{"formula": "the aqueous oxidation of the Si-Sn bond of SiH2(OH)-SnH3 (a cluster model of SiGeSn) by HO2⁻", "case": "3 further explicit waters, etchant at 1 mol/L, multistep oxidation", "xc": "ωB97M-V/SMD//B3LYP-D4", "remark": "this method missed its lab check", "ΔG(INT) vs. separated reactants (adduct, 25 °C) [kJ/mol]": -14.5, "ΔG‡ of TS2 measured from the separated reactants at 25 °C (Sn–O formation with Si–Sn and O–O scission and H transfer) [kJ/mol]": 8.0}
{"formula": "the aqueous cleavage of the Si-H bond of Si(SiH3)2F-H (a cluster model of silicon) by OH⁻ with N(CH3)4⁺", "case": "3 further explicit waters, etchant at 1 mol/L, its parts already together, associative path", "xc": "ωB97M-V/C-PCM//B3LYP-D4", "remark": "this method missed its lab check", "ΔG(INT) vs. separated reactants (adduct, 25 °C) [kJ/mol]": -30.6, "G_TS2 − ΣG(isolated reactants) at 25 °C (cleavage of the Si–H bond accompanied by 2 H transfers) [kJ/mol]": 12.7, "Gibbs energy ΔG of the post-reactive complex relative to the reactants at infinite separation (25 °C) [kJ/mol]": -107.2}
{"formula": "the aqueous cleavage of the Si-Si bond of SiHF2-SiH3 (a cluster model of silicon) by OH⁻ with N(CH3)4⁺", "case": "3 further explicit waters, etchant at 1 mol/L, its parts already together, associative path", "xc": "ωB97M-V/SMD//B3LYP-D4", "remark": "this method missed its lab check", "ΔG(INT) vs. separated reactants (adduct, 25 °C) [kJ/mol]": -65.3, "ΔG(separated reactants → TS2) at 25 °C (H transfer with Si–Si bond breaking) [kJ/mol]": -14.0, "Gibbs energy ΔG of the post-reactive complex relative to the reactants at infinite separation (25 °C) [kJ/mol]": -181.3}
{"formula": "the aqueous cleavage of the Si-O bond of Si(OH)3-OH by acetic acid", "case": "3 further explicit waters, etchant at 1 mol/L, associative path", "xc": "ωB97M-V/C-PCM//B3LYP-D4", "remark": "this method missed its lab check", "ΔG(INT) vs. separated reactants (adduct, 25 °C) [kJ/mol]": 52.5}
{"formula": "the aqueous cleavage of the Ti-N bond of Ti(OH)3-NHTi(OH)3 (a cluster model of the oxidised surface of a nitride of Ti) by HF", "case": "3 further explicit waters, etchant at 1 mol/L, a path on which the metal first binds the new group", "xc": "r2SCAN-D4/SMD//B3LYP-D4", "remark": "this method missed its lab check; includes the metal's uptake of water; the metal may hold too few waters; forms with a further bridge, which can be much lower, were left out", "Gibbs free energy of the intermediate (bond intact, new non-water ligand on the metal) relative to the separated reactants at 25 °C [kJ/mol]": -69.1}
{"formula": "the aqueous oxidation of the Ga-P bond of Ga(OH)2(H2O)-PH2 (a cluster model of GaP) by Br2", "case": "3 further explicit waters, etchant at 1 mol/L, multistep oxidation", "xc": "LC-ωPBE-D3(BJ)/SMD//B3LYP-D4", "remark": "this method missed its lab check; includes the metal's uptake of water; the metal may hold too few waters", "Gibbs energy of the intermediate relative to the separated reactants (with the bond whole and no new group other than water on the metal after the oxidant has split, 25 °C) [kJ/mol]": -163.4}
{"formula": "aqueous cleavage of the Si-O bond of SiF3-OSO2OH (a cluster model of SiO2 in sulfuric acid) by HF with H3O⁺", "case": "3 extra explicit H2O, [preassociated etchant] = 1 M, associative mechanism", "xc": "ωB97M-V/SMD//B3LYP-D4", "remark": "this method missed its lab check", "ΔG(INT) vs. separated reactants (adduct, 25 °C) [kJ/mol]": -36.2}
{"formula": "reaction SiH2(SiH3)-SiH3 + HF (Si-Si cleavage, aqueous, Si cluster model)", "case": "etchant 1 mol dm⁻³, 1 additional explicit solvent water, associative mechanism", "xc": "r2SCAN-D4/SMD//B3LYP-D4", "remark": "this method missed its lab check; a structure keeps a stray imaginary mode", "ΔG(INT) vs. separated reactants (adduct, 25 °C) [kJ/mol]": 132.0}
{"formula": "oxidation of the Si–H bond in the silicon cluster model SiH(SiH3)F–H by HO2⁻ in aqueous solution", "case": "stepwise oxidation mechanism, 3 additional explicit waters, etchant concentration 1 mol/L", "xc": "ωB97M-V/SMD//B3LYP-D4", "remark": "this method missed its lab check", "ΔG(INT) vs. separated reactants (adduct, 25 °C) [kJ/mol]": -33.5, "Gibbs energy ΔG of the post-reactive complex relative to the reactants at infinite separation (25 °C) [kJ/mol]": -454.9}
{"formula": "Si-Si bond-breaking attack of HF2⁻(aq) on the Si(OH)3-SiH3 cluster model of silicon", "case": "with 6 extra explicit water molecules and 1 M etchant, via an associative route", "xc": "ωB97M-V/C-PCM//B3LYP-D4", "remark": "this method missed its lab check", "ΔG(INT) vs. separated reactants (adduct, 25 °C) [kJ/mol]": 35.5}